DFT results

When MnFeRuNi5 (Pmm2) is calculated with PET-OMat-S (machine-learned potential), the shear modulus (Hill average) is 92.25 GPa, the Young's modulus (Hill average) is 234.6 GPa, the Poisson's ratio (Hill average) is 0.271, the longitudinal speed of sound in a polycrystal is 5.680 km/s, the transverse speed of sound in a polycrystal is 3.182 km/s and the elastic Debye temperature is 467.0 K. We ran SevenNet-0 (machine-learned potential) on In₂AlAs₃ (P3m1) (constrained to the In₂GaAs₃ lattice) and found that its shear modulus (Hill average) is 20.99 GPa, its Young's modulus (Hill average) is 54.98 GPa, its elastic constant C11 is 80.86 GPa, its elastic constant C12 is 35.29 GPa, its elastic constant C13 is 30.57 GPa and its elastic constant C33 is 78.46 GPa. We ran PBE on rock salt CdS and found that its shear modulus (Hill average) is 34.83 GPa, its Young's modulus (Hill average) is 90.09 GPa, its elastic constant C11 is 122.3 GPa, its elastic constant C12 is 47.78 GPa and its elastic constant C44 is 33.30 GPa. Experiment gives CdS (P63mc) a Young's modulus of 45 GPa. Experiment gives CdS (hexagonal, P63mc) a shear modulus of 15 GPa (293 K, polycrystal average from single-crystal data). We ran SevenNet-0 (machine-learned potential) on InB₃Al₂N₆ (P3m1) and found that its shear modulus (Hill average) is 77.45 GPa, its Young's modulus (Hill average) is 205.1 GPa, its elastic constant C11 is 269.8 GPa, its elastic constant C12 is 154.7 GPa, its elastic constant C13 is 102.9 GPa and its elastic constant C33 is 525.5 GPa.